harmonic transition-state theory on optB88-vdW//rev-vdW-DF2 run on *C2H4 → *CH2CH + *H on the N/Ti-terminated TiN(100) facet (remark: the same calculation in rev-vdW-DF2 missed its lab check on barriers) finished: log10 of the forward rate constant in s⁻¹ (200 °C) = -1.7, log10 of the forward rate constant in s⁻¹ (300 °C) = 0.7, log10 of the forward rate constant in s⁻¹ (400 °C) = 2.5, log10 of the backward rate constant in s⁻¹ (300 °C, per site at unit coverages) = 7.3, log10 of the reaction probability per collision from the gas (300 °C) = -10.6
B3LYP-D4/C-PCM run on the third transition state in the aqueous cleavage of the Si-Si bond of SiH(GeH3)(SiH3)-SiH3 (a cluster model of SiGe) by F⁻, 3 further explicit waters, etchant at 1 mol/L, associative path; at this point: Si-O forms and H transfer finished: Si-Si distance (bond to the leaving group) = 4.571 Å, magnitude of the imaginary frequency = 859 cm-1, Si-O distance (forming bond) = 2.154 Å, angle between the forming bond and the bond to the leaving group = 36 degrees
transition-state theory on ωB97M-V//r2SCAN+rVV10 run on OH-terminated amorphous HfO2 (6.7 OH nm⁻²), (cyclopentadienyl)trimethoxohafnium adsorbed on a full inhibitor layer of bis(dimethylamino)dimethylsilane (bound by SiMe2(NMe2)2 + H* → SiC4H12N* + C2H7N; 1.7 per nm²), less one molecule per cell,, 1.19 nm² cell (remark: not checked against measurements; one patch of a glass that a learned potential made; with estimated vibrations) finished: Arrhenius activation energy of molecular desorption (250 °C) = 2.18 eV, log10 of the rate constant of molecular desorption in s⁻¹ (150 °C) = -1.8, log10 of the rate constant of molecular desorption in s⁻¹ (250 °C) = 3.2, log10 of the rate constant of molecular desorption in s⁻¹ (350 °C) = 6.5
transition-state theory on optB88-vdW//r2SCAN+rVV10 run on bare Ru(0001) surface, tetrakis(dimethylamido)hafnium adsorbed on a full inhibitor layer of hexamethyldisilazane (bound by SiMe3(NHSiMe3) → Si2C6H18N* + ½ H2; 1.9 per nm²), 1.57 nm² cell, gas at 10 Pa (remark: not checked against measurements; with estimated vibrations) finished: log10 of the equilibrium fractional coverage by the intact molecule, ignoring reactions (250 °C) = -8.1
RPBE//r2SCAN+rVV10 run on Si3N4(0001) (β phase) covered by NH2 at 6.0 per nm² and NH at 6.0 per nm², etch step (*N)2SiF2 + H2(g) → (*N)SiHF2 + *NH (H2 breaking the Si-N back bond; once the site has reacted with 1 HF; the site also has a dative bond to *NH2), 1.50 nm² cell (remark: not checked against measurements; other bonds change too) finished: reaction energy (from the separated reactants to the product) = -0.06 eV, reaction energy (from the separated reactants to the product, at the best site found) = -0.10 eV
harmonic transition-state theory on optB88-vdW//rev-vdW-DF2 run on decomposition of adsorbed CHCCHCO to adsorbed CHCCH and adsorbed CO on the Rh(111) surface (remark: the same calculation in rev-vdW-DF2 missed its lab check on barriers) finished: log10 of the forward rate constant in s⁻¹ (200 °C) = 6.7, log10 of the forward rate constant in s⁻¹ (300 °C) = 8.0, log10 of the forward rate constant in s⁻¹ (400 °C) = 8.9, log10 of the backward rate constant in s⁻¹ (300 °C, per site at unit coverages) = 0.4, log10 of the reaction probability per collision from the gas (300 °C) = 0.0
scalar-relativistic r2SCAN run on an isolated pair of neutral F and Cu atoms, lowest electronic state found, spin-unrestricted finished: expectation value of S² (0.45 Å apart) = 0.00, expectation value of S² (0.5 Å apart) = 0.00, expectation value of S² (0.6 Å apart) = 0.00, expectation value of S² (0.7 Å apart) = 0.00, expectation value of S² (0.8 Å apart) = 0.00, expectation value of S² (0.9 Å apart) = 0.00
r2SCAN+rVV10 run on single Ru adatom on the W(110) surface alloy with 25 at.% Cu in the outermost layer (remark: not checked against measurements; the added element's arrangement is assumed) finished: hopping diffusion barrier in the easiest direction = 1.234 eV, barrier for exchange with a surface atom = 1.191 eV